Relaxed structures from a DFT study of a neutral Mg atom on Ga's site in clean GaAs(111)B-2×2

They can include metastable forms and reference structures, such as a clean host or a free molecule. Learned potentials proposed many of the starting structures, and made any amorphous part.

A slab (As72Ga59H18Mg), relaxed in r2SCAN+rVV10 with the first 45 atoms held:
150
Lattice="13.834 0 0 6.917 11.9806 0 0 0 32.5" pbc="T T F"
H 12.394 0.087 6
H 0.795 1.204 6
H 7.562 2.704 6
H 5.477 4.08 6
H 7.712 5.197 6
H 14.479 6.697 6
H 12.394 8.073 6
H 14.628 9.191 6
H 7.562 10.691 6
As 0 0 6.51
As 6.917 3.994 6.51
As 13.834 7.987 6.51
H 6.917 0 7.4
H 3.458 1.997 7.4
H 10.375 1.997 7.4
H 13.834 3.994 7.4
H 3.459 5.99 7.4
H 10.376 5.99 7.4
H 6.917 7.987 7.4
H 10.376 9.984 7.4
H 17.293 9.984 7.4
Ga 0 0 8.97
Ga 6.917 0 8.97
Ga 3.458 1.997 8.97
Ga 10.375 1.997 8.97
Ga 6.917 3.994 8.97
Ga 13.834 3.994 8.97
Ga 3.459 5.99 8.97
Ga 10.376 5.99 8.97
Ga 6.917 7.987 8.97
Ga 13.834 7.987 8.97
Ga 10.376 9.984 8.97
Ga 17.293 9.984 8.97
As 2.306 0 9.785
As 9.223 0 9.785
As 5.764 1.997 9.785
As 12.681 1.997 9.785
As 2.306 3.994 9.785
As 9.223 3.994 9.785
As 5.764 5.99 9.785
As 12.681 5.99 9.785
As 9.223 7.987 9.785
As 16.14 7.987 9.785
As 5.764 9.984 9.785
As 12.681 9.984 9.785
Ga 9.215 -0.001 12.205
Ga 5.783 2.01 12.23
Ga 12.7 1.981 12.231
Ga 9.199 3.992 12.243
Ga 16.129 3.992 12.203
Ga 5.784 5.974 12.231
Ga 12.699 6.003 12.23
Ga 9.215 7.984 12.205
Ga 16.116 7.986 12.243
Ga 5.784 9.994 12.229
Ga 12.702 9.97 12.229
Ga 9.199 11.979 12.243
As 4.616 0.001 13.021
As 4.6 3.994 13.009
As 11.533 3.994 13.02
As 4.616 7.987 13.02
As 11.523 7.991 13.009
As 18.44 11.978 13.008
As 8.073 1.987 13.073
As 14.99 2.006 13.074
As 8.074 5.999 13.076
As 14.99 5.981 13.072
As 8.073 9.973 13.072
As 14.991 9.994 13.074
Ga 4.612 3.989 15.427
Ga 11.534 7.985 15.427
Ga 18.45 11.974 15.426
Ga 8.071 1.99 15.523
Ga 14.984 2.002 15.525
Ga 11.535 3.99 15.489
Ga 8.072 5.988 15.528
Ga 14.985 5.978 15.523
Ga 4.626 7.982 15.488
Ga 8.069 9.97 15.522
Ga 14.985 9.99 15.525
Ga 11.542 11.978 15.489
As 13.807 -0.001 16.297
As 3.476 2.016 16.29
As 10.398 1.969 16.282
As 6.878 3.993 16.295
As 3.476 5.971 16.288
As 10.4 6.02 16.286
As 13.807 7.987 16.299
As 10.393 9.965 16.288
As 17.311 10.003 16.288
As 6.914 0.003 16.376
As 13.826 3.994 16.376
As 6.914 7.984 16.376
Ga 13.773 0.006 18.738
Ga 3.509 2.036 18.734
Ga 10.398 1.967 18.726
Ga 6.891 3.985 18.737
Ga 3.51 5.935 18.732
Ga 10.4 6.006 18.731
Ga 13.774 7.968 18.74
Ga 10.405 9.916 18.732
Ga 17.322 10.037 18.732
Ga 6.922 0.002 18.851
Ga 13.827 3.988 18.851
Ga 6.924 7.972 18.852
As 9.224 3.993 19.313
As 16.143 7.986 19.318
As 9.224 11.978 19.318
As 2.322 3.993 19.645
As 9.24 0.009 19.668
As 5.764 2.013 19.686
As 12.667 1.988 19.678
As 5.765 5.973 19.681
As 12.668 5.999 19.686
As 9.24 7.978 19.671
As 12.675 9.971 19.655
As 19.592 9.996 19.658
Ga 16.148 7.98 21.684
Ga 9.228 11.972 21.684
Mg 9.234 3.981 21.788
Ga 2.509 3.983 22.132
Ga 12.59 9.803 22.139
Ga 19.503 10.15 22.142
Ga 12.615 1.848 22.184
Ga 5.68 2.121 22.194
Ga 5.687 5.848 22.188
Ga 12.617 6.126 22.194
Ga 9.386 7.983 22.181
Ga 16.303 11.965 22.176
As 1.225 1.91 22.693
As 15.063 6.067 22.698
As 18.347 8.003 22.701
As 15.028 9.88 22.693
As 8.107 10.078 22.698
As 11.426 11.954 22.701
As 8.059 1.971 22.78
As 11.559 3.991 22.784
As 8.065 6.002 22.777
As 11.526 0.001 23.325
As 4.609 3.994 23.326
As 11.527 7.988 23.327
As 1.612 1.249 25.016
As 15.451 6.731 25.018
As 17.578 8.012 25.02
As 15.406 9.213 25.016
As 8.482 10.747 25.018
As 10.655 11.949 25.02
As 8.506 2.738 25.062
As 10.669 3.987 25.065
As 8.506 5.236 25.062

A slab (As72Ga59H18Mg, net moment 1 μB), relaxed in r2SCAN+rVV10 with the first 45 atoms held:
150
Lattice="13.834 0 0 6.917 11.9806 0 0 0 32.5" pbc="T T F"
H 12.394 0.087 6
H 0.795 1.204 6
H 7.562 2.704 6
H 5.477 4.08 6
H 7.712 5.197 6
H 14.479 6.697 6
H 12.394 8.073 6
H 14.628 9.191 6
H 7.562 10.691 6
As 0 0 6.51
As 6.917 3.994 6.51
As 13.834 7.987 6.51
H 6.917 0 7.4
H 3.458 1.997 7.4
H 10.375 1.997 7.4
H 13.834 3.994 7.4
H 3.459 5.99 7.4
H 10.376 5.99 7.4
H 6.917 7.987 7.4
H 10.376 9.984 7.4
H 17.293 9.984 7.4
Ga 0 0 8.97
Ga 6.917 0 8.97
Ga 3.458 1.997 8.97
Ga 10.375 1.997 8.97
Ga 6.917 3.994 8.97
Ga 13.834 3.994 8.97
Ga 3.459 5.99 8.97
Ga 10.376 5.99 8.97
Ga 6.917 7.987 8.97
Ga 13.834 7.987 8.97
Ga 10.376 9.984 8.97
Ga 17.293 9.984 8.97
As 2.306 0 9.785
As 9.223 0 9.785
As 5.764 1.997 9.785
As 12.681 1.997 9.785
As 2.306 3.994 9.785
As 9.223 3.994 9.785
As 5.764 5.99 9.785
As 12.681 5.99 9.785
As 9.223 7.987 9.785
As 16.14 7.987 9.785
As 5.764 9.984 9.785
As 12.681 9.984 9.785
Ga 2.281 0.001 12.242
Ga 9.215 0 12.204
Ga 5.78 2.013 12.231
Ga 12.698 1.983 12.231
Ga 9.197 3.995 12.241
Ga 16.132 3.994 12.205
Ga 5.782 5.977 12.232
Ga 12.698 6.006 12.229
Ga 9.215 7.986 12.204
Ga 16.117 7.987 12.242
Ga 5.78 9.999 12.23
Ga 12.699 9.969 12.231
As 4.615 0 13.017
As 11.52 0.001 13.014
As 4.604 3.994 13.017
As 11.531 3.995 13.015
As 4.616 7.988 13.019
As 11.521 7.987 13.014
As 8.073 1.987 13.064
As 14.99 2.006 13.069
As 8.073 6.001 13.071
As 14.99 5.98 13.064
As 8.072 9.973 13.063
As 14.991 9.993 13.067
Ga 11.526 0.002 15.435
Ga 4.615 3.999 15.441
Ga 11.531 7.986 15.435
Ga 4.621 -0.001 15.484
Ga 8.067 1.99 15.51
Ga 14.982 2.004 15.518
Ga 11.532 3.997 15.481
Ga 8.065 6.002 15.522
Ga 14.983 5.984 15.511
Ga 4.625 7.988 15.488
Ga 8.065 9.976 15.509
Ga 14.988 9.988 15.515
As 3.475 2.016 16.281
As 10.388 1.982 16.279
As 6.897 3.99 16.29
As 3.469 5.976 16.281
As 10.392 6.011 16.286
As 13.813 7.986 16.289
As 10.388 9.964 16.274
As 17.311 10.003 16.286
As 20.725 11.977 16.283
As 13.827 3.996 16.354
As 6.915 7.992 16.37
As 13.833 11.979 16.353
Ga 3.487 2.039 18.726
Ga 10.397 1.961 18.721
Ga 6.859 4.029 18.731
Ga 3.52 5.962 18.725
Ga 10.408 6.045 18.73
Ga 13.79 7.984 18.728
Ga 10.398 9.925 18.713
Ga 17.331 10.035 18.73
Ga 20.686 11.966 18.72
Ga 13.82 3.996 18.82
Ga 6.903 7.967 18.845
Ga 13.839 11.973 18.819
As 9.224 4.005 19.338
As 16.15 7.994 19.339
As 9.218 11.973 19.307
As 9.238 0.006 19.641
As 5.771 2.007 19.619
As 12.675 1.98 19.622
As 2.313 4.004 19.611
As 12.67 9.97 19.622
As 5.753 5.972 19.679
As 12.68 6.005 19.651
As 9.233 7.986 19.66
As 19.593 9.99 19.67
Ga 9.273 4.029 21.708
Ga 16.146 8.048 21.708
Ga 9.208 11.954 21.669
Ga 9.412 0.032 22.131
Ga 12.58 1.846 22.095
Ga 5.708 2.041 22.102
Ga 2.372 3.967 22.097
Ga 12.614 6.169 22.139
Ga 12.601 9.821 22.095
Ga 9.473 7.985 22.154
Ga 19.472 10.197 22.161
Mg 5.78 6.018 22.312
As 1.166 1.883 22.673
As 8.143 2.105 22.706
As 11.506 3.991 22.677
As 15.045 6.107 22.707
As 8.106 10.044 22.699
As 14.996 9.964 22.674
As 11.423 11.935 22.674
As 8.281 5.922 22.821
As 18.28 8.134 22.825
As 4.557 3.902 23.088
As 11.523 0.065 23.315
As 11.585 8.017 23.315
As 3.746 0.007 24.996
As 1.591 1.251 24.994
As 8.608 2.733 25.031
As 10.825 3.859 25.009
As 15.354 6.826 25.031
As 15.221 9.309 25.007
As 8.513 10.749 25.009
As 8.758 5.219 25.094
As 17.432 8.199 25.096

A slab (As72Ga59H18Mg), relaxed in r2SCAN+rVV10 with the first 45 atoms held:
150
Lattice="13.834 0 0 6.917 11.9806 0 0 0 32.5" pbc="T T F"
H 12.394 0.087 6
H 0.795 1.204 6
H 7.562 2.704 6
H 5.477 4.08 6
H 7.712 5.197 6
H 14.479 6.697 6
H 12.394 8.073 6
H 14.628 9.191 6
H 7.562 10.691 6
As 0 0 6.51
As 6.917 3.994 6.51
As 13.834 7.987 6.51
H 6.917 0 7.4
H 3.458 1.997 7.4
H 10.375 1.997 7.4
H 13.834 3.994 7.4
H 3.459 5.99 7.4
H 10.376 5.99 7.4
H 6.917 7.987 7.4
H 10.376 9.984 7.4
H 17.293 9.984 7.4
Ga 0 0 8.97
Ga 6.917 0 8.97
Ga 3.458 1.997 8.97
Ga 10.375 1.997 8.97
Ga 6.917 3.994 8.97
Ga 13.834 3.994 8.97
Ga 3.459 5.99 8.97
Ga 10.376 5.99 8.97
Ga 6.917 7.987 8.97
Ga 13.834 7.987 8.97
Ga 10.376 9.984 8.97
Ga 17.293 9.984 8.97
As 2.306 0 9.785
As 9.223 0 9.785
As 5.764 1.997 9.785
As 12.681 1.997 9.785
As 2.306 3.994 9.785
As 9.223 3.994 9.785
As 5.764 5.99 9.785
As 12.681 5.99 9.785
As 9.223 7.987 9.785
As 16.14 7.987 9.785
As 5.764 9.984 9.785
As 12.681 9.984 9.785
Ga 2.283 0 12.245
Ga 5.783 2.012 12.231
Ga 12.699 1.98 12.233
Ga 9.198 3.992 12.242
Ga 16.124 3.991 12.2
Ga 5.784 5.971 12.232
Ga 12.699 6.004 12.232
Ga 9.22 7.991 12.2
Ga 16.117 7.984 12.245
Ga 5.784 9.994 12.232
Ga 12.701 9.97 12.232
Ga 16.136 11.973 12.2
As 4.616 0.002 13.026
As 4.588 3.994 13.002
As 11.532 3.994 13.023
As 4.616 7.985 13.026
As 11.522 7.99 13.02
As 18.439 11.978 13.019
As 8.079 1.976 13.056
As 14.989 2.006 13.079
As 8.081 6.012 13.057
As 14.989 5.98 13.077
As 8.074 9.975 13.076
As 14.991 9.993 13.077
Ga 11.53 0.001 15.441
Ga 4.638 3.987 15.418
Ga 11.53 7.977 15.442
Ga 4.624 0.001 15.496
Ga 1.163 2.001 15.531
Ga 8.06 2.005 15.499
Ga 11.538 3.99 15.492
Ga 8.063 5.975 15.501
Ga 14.996 5.978 15.528
Ga 4.625 7.978 15.496
Ga 8.064 9.963 15.528
Ga 14.98 9.997 15.529
As 6.896 3.996 16.245
As 13.809 0 16.302
As 3.483 2.021 16.308
As 10.386 1.979 16.292
As 3.483 5.965 16.304
As 10.388 6.009 16.296
As 13.81 7.988 16.302
As 10.391 9.965 16.292
As 17.307 10.003 16.292
As 6.913 0.013 16.383
As 13.831 3.994 16.377
As 6.914 7.977 16.383
Ga 10.436 1.959 18.74
Ga 10.441 6.009 18.746
Ga 13.781 7.981 18.741
Ga 10.403 9.915 18.734
Ga 17.317 10.035 18.734
Ga 20.695 11.972 18.74
Ga 3.494 2.002 18.763
Mg 6.813 3.989 18.771
Ga 13.847 3.986 18.849
Ga 3.494 5.959 18.756
Ga 6.897 7.991 18.864
Ga 13.811 11.967 18.864
As 9.278 3.992 19.325
As 16.127 8.004 19.346
As 9.204 11.954 19.346
As 9.23 0.014 19.65
As 5.704 1.922 19.741
As 12.695 1.98 19.669
As 2.328 3.989 19.66
As 12.702 6.006 19.673
As 5.702 6.072 19.74
As 9.233 7.969 19.65
As 12.665 9.954 19.666
As 19.577 10.015 19.668
Ga 9.243 3.988 21.679
Ga 16.139 7.991 21.716
Ga 9.222 11.966 21.716
Ga 9.398 0.007 22.138
Ga 9.399 7.967 22.138
Ga 12.591 1.832 22.154
Ga 5.643 2.124 22.184
Ga 2.493 3.986 22.152
Ga 5.647 5.849 22.185
Ga 12.59 6.143 22.158
Ga 12.575 9.813 22.15
Ga 19.491 10.143 22.153
As 1.196 1.909 22.721
As 8.107 2.08 22.706
As 11.444 3.989 22.728
As 8.109 5.897 22.707
As 15.031 6.068 22.723
As 15.014 9.914 22.704
As 8.096 10.044 22.704
As 18.336 8.004 22.767
As 11.419 11.954 22.769
As 11.514 0.004 23.325
As 4.599 3.99 23.347
As 11.515 7.978 23.325
As 1.558 1.211 25.042
As 8.513 2.746 25.028
As 10.663 3.988 25.045
As 8.512 5.229 25.028
As 15.395 6.766 25.044
As 15.359 9.25 25.033
As 8.437 10.707 25.034
As 17.525 8.044 25.075
As 10.604 11.912 25.075

A slab (As72Ga59H18Mg), relaxed in r2SCAN+rVV10 with the first 45 atoms held:
150
Lattice="13.834 0 0 6.917 11.9806 0 0 0 32.5" pbc="T T F"
H 12.394 0.087 6
H 0.795 1.204 6
H 7.562 2.704 6
H 5.477 4.08 6
H 7.712 5.197 6
H 14.479 6.697 6
H 12.394 8.073 6
H 14.628 9.191 6
H 7.562 10.691 6
As 0 0 6.51
As 6.917 3.994 6.51
As 13.834 7.987 6.51
H 6.917 0 7.4
H 3.458 1.997 7.4
H 10.375 1.997 7.4
H 13.834 3.994 7.4
H 3.459 5.99 7.4
H 10.376 5.99 7.4
H 6.917 7.987 7.4
H 10.376 9.984 7.4
H 17.293 9.984 7.4
Ga 0 0 8.97
Ga 6.917 0 8.97
Ga 3.458 1.997 8.97
Ga 10.375 1.997 8.97
Ga 6.917 3.994 8.97
Ga 13.834 3.994 8.97
Ga 3.459 5.99 8.97
Ga 10.376 5.99 8.97
Ga 6.917 7.987 8.97
Ga 13.834 7.987 8.97
Ga 10.376 9.984 8.97
Ga 17.293 9.984 8.97
As 2.306 0 9.785
As 9.223 0 9.785
As 5.764 1.997 9.785
As 12.681 1.997 9.785
As 2.306 3.994 9.785
As 9.223 3.994 9.785
As 5.764 5.99 9.785
As 12.681 5.99 9.785
As 9.223 7.987 9.785
As 16.14 7.987 9.785
As 5.764 9.984 9.785
As 12.681 9.984 9.785
Ga 2.285 0 12.247
Ga 9.213 0.004 12.207
Ga 5.772 2.029 12.221
Ga 12.71 1.978 12.234
Ga 2.32 3.987 12.194
Ga 9.197 3.991 12.247
Ga 5.776 5.952 12.221
Ga 12.708 6.002 12.233
Ga 9.213 7.975 12.208
Ga 16.12 7.98 12.247
Ga 5.78 9.989 12.233
Ga 12.697 9.972 12.233
As 4.617 0.006 13.032
As 11.52 0.001 13.022
As 4.601 3.997 12.97
As 11.534 3.993 13.025
As 4.618 7.982 13.031
As 11.521 7.988 13.022
As 1.16 2.009 13.087
As 8.066 1.99 13.083
As 8.068 5.998 13.087
As 14.994 5.976 13.082
As 8.073 9.973 13.076
As 14.99 9.995 13.076
Ga 11.537 7.98 15.442
Ga 18.449 11.971 15.443
Ga 1.153 1.962 15.544
Ga 8.093 1.998 15.538
Mg 4.615 3.989 15.465
Ga 11.556 3.984 15.493
Ga 8.102 5.974 15.544
Ga 14.985 6 15.537
Ga 18.44 7.995 15.504
Ga 8.066 9.957 15.526
Ga 14.981 9.995 15.526
Ga 11.519 11.962 15.505
As 3.433 1.944 16.328
As 10.413 1.974 16.302
As 6.973 3.995 16.338
As 10.422 6.011 16.303
As 17.264 6.05 16.331
As 13.798 8.006 16.312
As 10.387 9.945 16.301
As 17.299 10.021 16.304
As 20.708 11.956 16.313
As 6.907 0.011 16.375
As 13.843 3.989 16.376
As 6.91 7.974 16.376
Ga 10.42 1.943 18.743
Ga 3.477 2.005 18.738
Ga 6.902 3.987 18.745
Ga 3.481 5.962 18.743
Ga 10.421 6.029 18.745
Ga 10.409 9.923 18.743
Ga 17.324 10.029 18.745
Ga 6.916 0 18.845
Ga 13.843 3.986 18.846
Ga 6.916 7.974 18.846
Ga 13.78 7.986 18.751
Ga 20.696 11.965 18.752
As 9.251 3.988 19.375
As 16.133 8.001 19.376
As 9.216 11.955 19.375
As 9.236 0.001 19.667
As 5.758 2.01 19.664
As 12.686 1.981 19.677
As 2.329 3.987 19.656
As 5.761 5.969 19.666
As 12.687 5.997 19.679
As 9.237 7.976 19.667
As 12.676 9.975 19.676
As 19.591 9.983 19.679
Ga 9.248 3.99 21.734
Ga 16.136 7.998 21.735
Ga 9.217 11.959 21.734
Ga 5.675 2.154 22.146
Ga 2.499 3.987 22.142
Ga 5.675 5.821 22.149
Ga 12.597 1.829 22.164
Ga 12.598 6.147 22.166
Ga 9.413 7.977 22.157
Ga 12.589 9.82 22.163
Ga 19.507 10.135 22.166
Ga 16.329 11.979 22.157
As 1.204 1.914 22.725
As 8.119 2.071 22.724
As 11.459 3.988 22.746
As 8.119 5.906 22.726
As 15.039 6.062 22.726
As 18.359 7.98 22.729
As 15.029 9.914 22.743
As 8.112 10.043 22.743
As 11.442 11.977 22.727
As 4.614 3.987 23.327
As 11.53 7.982 23.335
As 18.447 11.976 23.335
As 1.595 1.238 25.047
As 8.508 2.746 25.046
As 8.509 5.229 25.047
As 15.429 6.738 25.048
As 17.578 7.979 25.05
As 10.662 11.976 25.048
As 10.659 3.987 25.061
As 15.428 9.222 25.059
As 8.511 10.734 25.058

A slab (As72Ga59H18Mg), relaxed in r2SCAN+rVV10 with the first 45 atoms held:
150
Lattice="13.834 0 0 6.917 11.9806 0 0 0 32.5" pbc="T T F"
H 12.394 0.087 6
H 0.795 1.204 6
H 7.562 2.704 6
H 5.477 4.08 6
H 7.712 5.197 6
H 14.479 6.697 6
H 12.394 8.073 6
H 14.628 9.191 6
H 7.562 10.691 6
As 0 0 6.51
As 6.917 3.994 6.51
As 13.834 7.987 6.51
H 6.917 0 7.4
H 3.458 1.997 7.4
H 10.375 1.997 7.4
H 13.834 3.994 7.4
H 3.459 5.99 7.4
H 10.376 5.99 7.4
H 6.917 7.987 7.4
H 10.376 9.984 7.4
H 17.293 9.984 7.4
Ga 0 0 8.97
Ga 6.917 0 8.97
Ga 3.458 1.997 8.97
Ga 10.375 1.997 8.97
Ga 6.917 3.994 8.97
Ga 13.834 3.994 8.97
Ga 3.459 5.99 8.97
Ga 10.376 5.99 8.97
Ga 6.917 7.987 8.97
Ga 13.834 7.987 8.97
Ga 10.376 9.984 8.97
Ga 17.293 9.984 8.97
As 2.306 0 9.785
As 9.223 0 9.785
As 5.764 1.997 9.785
As 12.681 1.997 9.785
As 2.306 3.994 9.785
As 9.223 3.994 9.785
As 5.764 5.99 9.785
As 12.681 5.99 9.785
As 9.223 7.987 9.785
As 16.14 7.987 9.785
As 5.764 9.984 9.785
As 12.681 9.984 9.785
Ga 2.287 0.006 12.237
Ga 5.783 2.011 12.233
Ga 12.701 1.979 12.233
Ga 9.203 3.984 12.237
Ga 16.133 3.993 12.207
Ga 5.783 5.973 12.23
Ga 12.698 6.003 12.233
Ga 9.215 7.985 12.204
Ga 16.107 7.985 12.237
Ga 5.783 9.996 12.23
Ga 12.698 9.967 12.233
Ga 16.133 11.976 12.207
As 4.617 0.001 13.025
As 11.521 0 13.023
As 4.604 3.994 13.023
As 11.533 3.992 13.024
As 11.52 7.987 13.023
As 18.435 7.987 12.998
As 8.073 1.985 13.076
As 14.991 2.008 13.078
As 8.08 5.987 13.055
As 14.988 5.98 13.077
As 8.081 9.987 13.053
As 14.988 9.993 13.078
Ga 4.615 3.991 15.447
Ga 11.529 7.982 15.447
Ga 18.45 11.972 15.447
Ga 8.063 1.992 15.527
Ga 14.981 1.993 15.53
Ga 11.536 3.997 15.494
Ga 8.058 6.012 15.496
Ga 14.995 5.977 15.529
Ga 4.641 7.98 15.456
Ga 8.061 9.954 15.494
Ga 14.994 9.987 15.53
Ga 11.536 11.967 15.495
As 3.474 2.011 16.295
As 10.39 1.981 16.292
As 6.892 4.004 16.309
As 3.482 5.977 16.3
As 10.382 6.012 16.301
As 6.907 7.99 16.305
As 13.811 7.986 16.304
As 10.384 9.961 16.301
As 17.316 9.995 16.299
As 20.727 11.971 16.308
As 6.912 0 16.379
As 13.828 3.993 16.379
Ga 3.486 2.02 18.738
Ga 10.404 1.955 18.735
Ga 13.8 7.978 18.745
Ga 17.33 10.046 18.749
Ga 13.761 0.004 18.755
Ga 6.84 3.979 18.756
Ga 3.501 5.9 18.753
Ga 10.43 6.048 18.751
Ga 10.441 9.907 18.753
Ga 13.832 3.985 18.852
Mg 6.916 7.985 18.862
Ga 13.839 11.974 18.852
As 9.217 4.006 19.333
As 16.161 7.98 19.332
As 9.22 11.959 19.332
As 9.228 0.017 19.661
As 5.75 1.988 19.671
As 12.664 2.003 19.671
As 2.304 3.968 19.66
As 5.719 5.91 19.717
As 12.696 5.999 19.673
As 9.317 7.987 19.706
As 12.706 9.974 19.672
As 19.547 10.074 19.722
Ga 9.218 4.003 21.702
Ga 16.163 7.981 21.701
Ga 9.219 11.958 21.701
Ga 9.415 0.004 22.152
Ga 12.581 1.833 22.159
Ga 5.664 2.148 22.159
Ga 2.495 3.973 22.151
Ga 5.648 5.77 22.163
Ga 12.601 6.154 22.16
Ga 9.468 7.977 22.156
Ga 12.605 9.809 22.159
Ga 19.485 10.181 22.171
As 1.194 1.904 22.707
As 8.112 2.076 22.708
As 11.439 3.998 22.71
As 8.111 5.918 22.715
As 15.044 6.061 22.708
As 18.374 7.979 22.72
As 15.047 9.902 22.707
As 8.113 10.042 22.716
As 11.44 11.965 22.711
As 11.51 0.029 23.376
As 4.59 3.956 23.374
As 11.566 7.985 23.375
As 1.591 1.235 25.028
As 8.509 2.746 25.028
As 10.66 3.988 25.03
As 8.511 5.229 25.03
As 15.426 6.74 25.029
As 17.577 7.98 25.033
As 15.428 9.223 25.028
As 8.509 10.733 25.03
As 10.658 11.976 25.03

A slab (As72Ga59H18Mg), relaxed in r2SCAN+rVV10 with the first 45 atoms held:
150
Lattice="13.834 0 0 6.917 11.9806 0 0 0 32.5" pbc="T T F"
H 12.394 0.087 6
H 0.795 1.204 6
H 7.562 2.704 6
H 5.477 4.08 6
H 7.712 5.197 6
H 14.479 6.697 6
H 12.394 8.073 6
H 14.628 9.191 6
H 7.562 10.691 6
As 0 0 6.51
As 6.917 3.994 6.51
As 13.834 7.987 6.51
H 6.917 0 7.4
H 3.458 1.997 7.4
H 10.375 1.997 7.4
H 13.834 3.994 7.4
H 3.459 5.99 7.4
H 10.376 5.99 7.4
H 6.917 7.987 7.4
H 10.376 9.984 7.4
H 17.293 9.984 7.4
Ga 0 0 8.97
Ga 6.917 0 8.97
Ga 3.458 1.997 8.97
Ga 10.375 1.997 8.97
Ga 6.917 3.994 8.97
Ga 13.834 3.994 8.97
Ga 3.459 5.99 8.97
Ga 10.376 5.99 8.97
Ga 6.917 7.987 8.97
Ga 13.834 7.987 8.97
Ga 10.376 9.984 8.97
Ga 17.293 9.984 8.97
As 2.306 0 9.785
As 9.223 0 9.785
As 5.764 1.997 9.785
As 12.681 1.997 9.785
As 2.306 3.994 9.785
As 9.223 3.994 9.785
As 5.764 5.99 9.785
As 12.681 5.99 9.785
As 9.223 7.987 9.785
As 16.14 7.987 9.785
As 5.764 9.984 9.785
As 12.681 9.984 9.785
Ga 9.212 0.003 12.207
Ga 5.785 2.011 12.234
Ga 12.697 1.986 12.233
Ga 2.308 3.989 12.208
Ga 9.188 4.012 12.232
Ga 5.809 5.969 12.221
Ga 12.697 6.002 12.234
Ga 9.207 7.961 12.195
Ga 16.126 7.983 12.246
Ga 5.785 9.991 12.235
Ga 12.698 9.957 12.233
Ga 9.197 11.969 12.246
As 11.519 0.002 13.021
As 4.608 3.997 13.031
As 11.526 3.996 13.031
As 8.074 6.001 13.034
As 4.621 7.982 13.033
As 11.515 7.985 13.031
As 11.533 11.978 13.024
As 8.073 1.995 13.082
As 14.99 2.006 13.076
As 14.991 5.98 13.076
As 8.074 9.966 13.084
As 14.991 9.994 13.076
Ga 11.526 0.005 15.443
Ga 8.045 1.973 15.537
Ga 14.983 1.996 15.524
Ga 4.614 3.948 15.459
Ga 11.562 4.004 15.504
Ga 15.002 5.975 15.526
Ga 4.625 8.004 15.507
Ga 11.567 7.963 15.459
Ga 8.05 9.981 15.54
Ga 14.991 9.987 15.525
Ga 11.536 11.96 15.491
Mg 8.064 6.001 15.562
As 13.797 0.02 16.308
As 3.453 1.988 16.299
As 10.384 1.991 16.291
As 6.846 3.923 16.343
As 3.49 5.966 16.291
As 10.477 6.011 16.334
As 13.842 7.993 16.309
As 10.389 9.95 16.29
As 17.297 10.021 16.301
As 13.85 3.989 16.383
As 6.863 8.07 16.433
As 13.823 11.961 16.382
Ga 3.492 2.029 18.741
Ga 10.405 1.953 18.732
Ga 6.843 3.958 18.747
Ga 3.504 5.936 18.732
Ga 10.447 6.033 18.74
Ga 13.79 7.978 18.747
Ga 10.408 9.922 18.731
Ga 17.327 10.033 18.743
Ga 20.691 11.979 18.747
Ga 13.84 3.99 18.853
Ga 6.899 8.014 18.864
Ga 13.83 11.971 18.853
As 9.22 3.999 19.333
As 16.153 7.983 19.344
As 9.221 11.968 19.343
As 9.235 0.004 19.663
As 5.748 1.986 19.7
As 12.673 1.989 19.672
As 2.329 3.989 19.66
As 5.767 5.976 19.671
As 12.699 6 19.701
As 9.236 7.978 19.659
As 12.675 9.963 19.671
As 19.581 10.016 19.706
Ga 9.226 3.989 21.699
Ga 16.147 7.983 21.711
Ga 9.221 11.969 21.71
Ga 2.499 3.986 22.147
Ga 9.415 7.981 22.143
Ga 9.411 0.001 22.152
Ga 12.586 1.836 22.158
Ga 5.664 2.144 22.175
Ga 5.672 5.824 22.153
Ga 12.605 6.151 22.176
Ga 12.591 9.814 22.157
Ga 19.499 10.157 22.18
As 1.198 1.916 22.712
As 8.114 2.072 22.717
As 11.442 3.994 22.717
As 8.118 5.909 22.712
As 15.044 6.063 22.728
As 18.363 7.987 22.725
As 15.034 9.904 22.715
As 8.112 10.052 22.723
As 11.436 11.968 22.729
As 4.611 3.993 23.339
As 11.526 7.986 23.338
As 11.52 0.014 23.351
As 1.587 1.241 25.032
As 8.508 2.751 25.034
As 10.659 3.989 25.035
As 8.51 5.234 25.031
As 15.439 6.743 25.044
As 17.582 7.993 25.041
As 15.426 9.227 25.035
As 8.496 10.737 25.041
As 10.649 11.97 25.045
